RPBE//rev-vdW-DF2 predicts that Ni(PF3)3 on Si-terminated NiSi2(111) (remark: the same calculation in rev-vdW-DF2 missed its lab check) has a formation energy (against Ni(s), HF(g), PH3(g) and H2(g)) of -3.79 eV. r²SCAN gives a C vacancy near the interface of SiO2 on 4H-SiC(11-20) (3.8 Å into the 4H-SiC from interface 2, at a site bonded to 4 Si, Fermi level at the VBM of 4H-SiC, against graphite) (remark: one site in one model; not checked against measurements) a formation energy (charge +2) of 2.43 eV. HSE06-D3(BJ)//r2SCAN+rVV10 gives the reaction Ru(tmm)(CO)3 → RuC7H6O3* (in which its C bonds to the surface's O; Ru(tmm)(CO)3 = tricarbonyl(trimethylenemethane)ruthenium) on hydroxylated m-ZrO2(-111) with 4.5 bridging OH/nm² (A = 1.33 nm² per cell) (remark: not checked against measurements) a reaction energy (from the separated reactants to the adsorbed products, with the surface annealed) of -0.83 eV. HSE06 gives one F atom replacing one O atom in amorphous In-Ga-Zn oxide (In:Ga:Zn atomic ratio 4:1:1) (O position with first-shell In at 2.08, 2.12, 2.13 Å in the undefected host, EF at the CB minimum, (1/2)F2 and (1/2)O2 as energy references) (remark: a learned potential made the glass; not checked against measurements; one site in one model; the ion has left its site, so it's more like an interstitial near a neutral vacancy; includes a lasting rearrangement of the glass) a formation energy (charge -1) of 0.10 eV.